Simulation summary

At the r2SCAN-D4//PBE0-D3(BJ) level, the gas-phase reaction Mg(acac)2(NMe3) → Mg(acac)2 + NMe3 (acac: acetylacetonato) (remark: not checked against measurements) shows a bond-breaking enthalpy at 298 K of 64.3 kJ/mol.

At the ωB97M-V//PBE0-D3(BJ) level, the gas-phase reaction MnCp(CO)2(PF3) → MnCp(CO)(PF3) + CO (remark: this method missed its lab check; unsure, as CCSD(T) disagrees; a ground state's spin is unsure) shows a bond-breaking enthalpy at 298 K of 188.2 kJ/mol, a ΔG_r at 298 K and 1 bar of 134 kJ/mol, a ΔG_r at 500 K and 1 bar of 97 kJ/mol and a ΔG_r at 700 K and 1 bar of 61 kJ/mol.

At the ωB97M(2)//PBE0-D3(BJ) level, the gas-phase reaction MoO2 → MoO + O (remark: not checked against measurements) shows a bond-breaking enthalpy at 298 K of 643.9 kJ/mol.

At the ωB97M-V//PBE0-D3(BJ) level, the gas-phase reaction CHBr3 → CBr3 + H shows a bond-breaking enthalpy at 298 K of 393.1 kJ/mol, a ΔG_r at 298 K and 1 bar of 357 kJ/mol, a ΔG_r at 500 K and 1 bar of 332 kJ/mol and a ΔG_r at 700 K and 1 bar of 305 kJ/mol.

According to ωB97M-V//PBE0-D3(BJ), the gas-phase reaction Al(dmp)3 → Al(dmp)2 + dmp (dmp: 3-dimethylaminopropyl) (remark: not checked against measurements) has a bond-breaking enthalpy at 298 K of 356.5 kJ/mol, a ΔG_r at 298 K and 1 bar of 288 kJ/mol, a ΔG_r at 500 K and 1 bar of 240 kJ/mol and a ΔG_r at 700 K and 1 bar of 191 kJ/mol.

At the ωB97M-V//PBE0-D3(BJ) level, the gas-phase reaction IrCp(CO)(thf) → IrCp(CO) + THF (thf: tetrahydrofuran) (remark: not checked against measurements; a ground state's spin is unsure) shows a bond-breaking enthalpy at 298 K of 105.3 kJ/mol, a ΔG_r at 298 K and 1 bar of 51 kJ/mol, a ΔG_r at 500 K and 1 bar of 12 kJ/mol and a ΔG_r at 700 K and 1 bar of -26 kJ/mol.

At the PBE0-D3(BJ) level, the gas-phase reaction PMe2Cl → PMe2 + Cl shows a bond-breaking enthalpy at 298 K of 351.6 kJ/mol and a ΔS of reaction at T = 298 K and p = 1 bar of 135 J/(mol K).

According to CCSD(T)//PBE0-D3(BJ), the gas-phase reaction InF3(NH2Me) → InF3 + MeNH2 has a bond-breaking enthalpy at 298 K of 153.9 kJ/mol.

According to CCSD(T)//PBE0-D3(BJ), the gas-phase reaction Co(acac)(CO)2 → Co(acac)(CO) + CO (acac: acetylacetonato) (remark: a ground state's spin is unsure; the program warned about an electronic state) has a bond-breaking enthalpy at 298 K of 90.3 kJ/mol.

At the ωB97M(2)//PBE0-D3(BJ) level, the gas-phase reaction PtBr → Pt + Br (remark: not checked against measurements; spin-orbit coupling is treated only roughly; a ground state's spin is unsure; the program warned about an electronic state) shows a bond-breaking enthalpy at 298 K of 260.1 kJ/mol.

According to CCSD(T)//PBE0-D3(BJ), the gas-phase reaction SiH3(SiMe3) → SiH3 + SiMe3 has a bond-breaking enthalpy at 298 K of 325.8 kJ/mol.

At the r2SCAN-D4//PBE0-D3(BJ) level, the gas-phase reaction RhF → Rh + F (remark: not checked against measurements; spin-orbit coupling is treated only roughly; a ground state's spin is unsure; the program warned about an electronic state) shows a bond-breaking enthalpy at 298 K of 431.1 kJ/mol.

At the r2SCAN-D4//PBE0-D3(BJ) level, the gas-phase reaction InH2Et → InHEt + H (remark: not checked against measurements) shows a bond-breaking enthalpy at 298 K of 285.0 kJ/mol.

According to PBE0-D3(BJ), the gas-phase reaction AlCl2(OtBu) → AlCl(OtBu) + Cl (remark: not checked against measurements) has a bond-breaking enthalpy at 298 K of 476.2 kJ/mol and a ΔS of reaction at T = 298 K and p = 1 bar of 138 J/(mol K).

According to ωB97M(2)//PBE0-D3(BJ), the gas-phase reaction CoCl2(py) → CoCl2 + pyridine (py: pyridine) (remark: this method missed its lab check) has a bond-breaking enthalpy at 298 K of 125.0 kJ/mol.

According to PBE0-D3(BJ), the gas-phase reaction SiCpMe3 → SiMe3 + Cp (remark: not checked against measurements) has a bond-breaking enthalpy at 298 K of 305.7 kJ/mol and a ΔS of reaction at T = 298 K and p = 1 bar of 186 J/(mol K).

At the ωB97M-V//PBE0-D3(BJ) level, the gas-phase reaction TeMeCl → TeCl + Me (remark: spin-orbit coupling is treated only roughly) shows a bond-breaking enthalpy at 298 K of 218.1 kJ/mol, a ΔG_r at 298 K and 1 bar of 178 kJ/mol, a ΔG_r at 500 K and 1 bar of 151 kJ/mol and a ΔG_r at 700 K and 1 bar of 123 kJ/mol.

At the PBE0-D3(BJ) level, the gas-phase reaction ZrCl3(hmds) → ZrCl3 + hmds (hmds: bis(trimethylsilyl)amido) (remark: not checked against measurements) shows a bond-breaking enthalpy at 298 K of 444.1 kJ/mol and a ΔS of reaction at T = 298 K and p = 1 bar of 213 J/(mol K).

At the r2SCAN-D4//PBE0-D3(BJ) level, the gas-phase reaction Mo(NH2)5 → Mo(NH2)4 + NH2 (remark: not checked against measurements) shows a bond-breaking enthalpy at 298 K of 279.9 kJ/mol.

According to ωB97M-V//PBE0-D3(BJ) in PySCF, the gas-phase reaction Fe(chd)(CO)3 → Fe(chd)(CO)2 + CO (chd: 1,3-cyclohexadiene) (remark: this method missed its lab check; a ground state's spin is unsure) has a bond-breaking enthalpy at 298 K of 165.6 kJ/mol.

According to ωB97M-V//PBE0-D3(BJ), the gas-phase reaction Mg(iBu)2 → Mg(iBu) + iBu (remark: not checked against measurements) has a bond-breaking enthalpy at 298 K of 254.9 kJ/mol, a ΔG_r at 298 K and 1 bar of 199 kJ/mol, a ΔG_r at 500 K and 1 bar of 157 kJ/mol and a ΔG_r at 700 K and 1 bar of 115 kJ/mol.

At the ωB97M-V//PBE0-D3(BJ) level, the gas-phase reaction GaH2(OiPr) → GaH(OiPr) + H (remark: not checked against measurements) shows a bond-breaking enthalpy at 298 K of 332.6 kJ/mol, a ΔG_r at 298 K and 1 bar of 298 kJ/mol, a ΔG_r at 500 K and 1 bar of 275 kJ/mol and a ΔG_r at 700 K and 1 bar of 250 kJ/mol.

At the PBE0-D3(BJ) level, the gas-phase reaction Bi(CF3)3 → Bi(CF3)2 + CF3 (remark: not checked against measurements) shows a bond-breaking enthalpy at 298 K of 185.8 kJ/mol and a ΔS of reaction at T = 298 K and p = 1 bar of 185 J/(mol K).

At the ωB97M(2)//PBE0-D3(BJ) level, the gas-phase reaction B(NMe2) → B + NMe2 (remark: not checked against measurements) shows a bond-breaking enthalpy at 298 K of 512.5 kJ/mol.